Computed values

crystal  case  theory  result
cluster of 5 Sb atoms on adsorbate-free Ge(100) in the p(2×2) buckled-dimer reconstruction  most favorable stacked or standing-up configuration  r²SCAN+rVV10  shortest Sb-Sb distance within the cluster 2.81 Å; shortest distance to a surface Ge atom 2.63 Å; net Bader charge on the cluster 0.10 e; net Hirshfeld spin moment on the cluster 0.8 μB; adhesion energy against the free cluster frozen in this shape (positive if bound) 6.38 eV
cluster of 3 Sb atoms on adsorbate-free Si(100) in the p(2×2) buckled-dimer reconstruction  most stable flat-lying geometry  r²SCAN+rVV10  shortest Sb-Sb distance within the cluster 2.83 Å; shortest distance to a surface Si atom 2.57 Å; net Hirshfeld spin moment on the cluster 0.8 μB; adhesion energy against the free cluster frozen in this shape (positive if bound) 6.29 eV